First-principles data

Calculations on CH2NH(ads) → CH2N(ads) + H(ads) on hexagonal MoSi2(10-11) (Si termination) with rev-vdW-DF2 (remark: this method missed its lab check) yield an activation barrier from the adsorbed reactant of 1.26 eV and an energy of the transition state relative to the gas-phase reactant of -0.87 eV.

With optB88-vdW//rev-vdW-DF2, we obtain for the reaction Mo(N(CH3)2)* → Mo* + N(CH3)2* on Mo(321) (remark: the same calculation in rev-vdW-DF2 missed its lab check) an activation barrier from the adsorbed reactant of 0.35 eV.

Calculations on loss of one O atom from adsorbed HCO to the surface, forming CH* and O*, on Si-terminated Mo3Si(110) with rev-vdW-DF2 (remark: this method missed its lab check) yield an activation barrier from the adsorbed reactant of 0.38 eV.

With optB88-vdW//rev-vdW-DF2, we obtain for the reaction HCHO* → CH2* + O* on Si-terminated C54-TiSi2(111) (remark: the same calculation in rev-vdW-DF2 missed its lab check) an activation barrier from the adsorbed reactant of 0.55 eV and an energy of the transition state relative to the gas-phase reactant of -0.98 eV.